DFT results

At the DFT-HSE06 level, AgInTe2 (space group P-4m2) shows a calculated bandgap energy of 0.67 eV. Experimentally, AgInTe2 (I-42d) has a band gap of 0.99 eV (300 K, indirect, absorption).

At the DFT-PBEsol level, YScN2 (space group C2/m) (-1.5% uniaxial strain along [010]) shows a calculated bandgap energy of 0.00 eV.

At the HISS level, Ta2Au (space group C2/m) (on the lattice of V2Au) shows a calculated bandgap energy of 0.00 eV.

At the PBEsol+DMFT level, CuZn2P2O8 (space group P-1) (biaxially strained by -3.6% in the (100) plane) shows a calculated bandgap energy of 3.99 eV.

At the MS0 level, Hg4S2SeTe (space group I-42m) shows a calculated bandgap energy of 0.00 eV.

According to PBEsol0, BiN2F5 (space group Immm) (+3% biaxial (100) strain at constant perpendicular cell length) has a calculated bandgap energy of 5.17 eV.

According to DFT-PBEsol, Fe6CN2 (space group P-31m) (at p = 15 GPa) has a calculated bandgap energy of 0.00 eV.

According to DFT-PBEsol, InAl11O17 (space group P63/mmc) (biaxially strained by -1% in the (10-10) plane) has a calculated bandgap energy of 3.71 eV.

According to evGW@r²SCAN, C14H8Se2 (space group P21/c) (-1% biaxial strain in the (100) plane) has a calculated bandgap energy of 4.52 eV.

At the r²SCAN+rVV10 level, TaCoSe5 (space group Cmcm) shows a calculated bandgap energy of 0.00 eV.

At the DFT (LDA) level, Rh4BiP3S4 (space group P1) (P1 ordering, 42% unlike pairs) shows a calculated bandgap energy of 0.87 eV.

At the r²SCAN0 level, TlPbBr3 (space group Pnma) shows a calculated bandgap energy of 4.17 eV.

According to DFT-HSE06, Hg4ZnSeTe4 (space group I-4m2) (biaxially strained by -1% in the (001) plane) has a calculated bandgap energy of 0.19 eV.

At the rev-vdW-DF2 level, NbSn2Se6 (space group C2/m) (at p = 0.5 GPa) shows a calculated bandgap energy of 0.00 eV.

According to GW (G0W0@PBEsol), C7H3F2N (space group P21/m) has a calculated bandgap energy of 6.07 eV.

At the DFT-HSE06 level, ScAlTa2O8 (space group I-4) shows a calculated bandgap energy of 5.10 eV.

According to DFT (LDA), Mg5ZnS4Te2 (space group P3m1) has a calculated bandgap energy of 0.60 eV.

According to DD-r²SCANH, Nb2O5 (space group C2/m) (+4.5% shear strain between [001] and [010]) has a calculated bandgap energy of 5.08 eV. When Nb2O5 (phase not stated) is measured, the band gap is 3.4 eV (n-type).

According to DFT-PBEsol, IrAsTe (space group Pca21) (-0.75% uniaxial strain along [010]) has a calculated bandgap energy of 0.62 eV.

According to DFT-HSE06, AlHf2NbO8 (space group I-4m2) (-2.4% biaxial strain in the (001) plane) has a calculated bandgap energy of 4.03 eV.

At the HLE16 level, C6Cl2N2S4 (space group P21/c) (+1.2% biaxial strain in the (001) plane) shows a calculated bandgap energy of 1.15 eV.

At the HSE12s level, AuGeSb (space group F-43m) (ε_[110] = +3%, uniaxial) shows a calculated bandgap energy of 0.00 eV.

According to B3PW91, C10H10AuN2Se8 (space group P-1) has a calculated bandgap energy of 0.59 eV.

According to r²SCAN+rVV10, perovskite YCrO3 (+1.6% uniaxial deformation along [100], cell otherwise fixed) (remark: not the ground state) has a calculated bandgap energy of 1.95 eV.